- SrMn2As2 (#164), -0.8% biaxial strain in the (0001) plane: DFT-PBE (remark: doubtful) density of states within about 0.2 eV of the Fermi energy 0.274 states/eV per atom
- Si7C (#8): GFN1-xTB (tight binding) density of states within about 0.2 eV of the Fermi energy 0.113 states/eV per atom
- hexagonal Co2Ge: WC density of states within about 0.2 eV of the Fermi energy 1.044 states/eV per atom
- W5Co (Cmmm), at 5 GPa: WC density of states within about 0.2 eV of the Fermi energy 0.899 states/eV per atom, electron spin polarization in an energy window around EF -18.38 %, maximum site-projected spin moment 1.222 μ_B
- ordered Zr0.5Hf0.5N (#123), on the lattice of ZrTiN2: DFT-PBEsol density of states within about 0.2 eV of the Fermi energy 0.290 states/eV per atom, average band velocity magnitude at EF 10.57 10⁵ m/s
- Pt2WGa (Fm-3m): DFT (LDA) density of states within about 0.2 eV of the Fermi energy 0.808 states/eV per atom, average band velocity magnitude at EF 4.484 10⁵ m/s
- CoNiSi4 (#166), +1.5% uniaxial strain along [0001]: DFT (LDA) density of states within about 0.2 eV of the Fermi energy 0.208 states/eV per atom
- Ti2YScO6 (#156): vdW-DF density of states within about 0.2 eV of the Fermi energy 0.387 states/eV per atom, electron spin polarization in an energy window around EF 97.86 %, maximum site-projected spin moment 0.958 μ_B